[LDA] Mo₉Nb₂Ta (Immm, No. 71) (remark: doubtful: it includes the strain energy of another functional's geometry): ΔH_mix relative to NbMo₃ (Fm3̄m) and TaMo₃ (Fm3̄m) = -0.283 meV/atom
[r2SCAN+SOC] Ta2NbMo9 (Immm) (remark: doubtful: it includes the strain energy of another functional's geometry): ΔH_mix relative to NbMo₃ (Fm3̄m) and TaMo₃ (Fm3̄m) = -0.104 meV/atom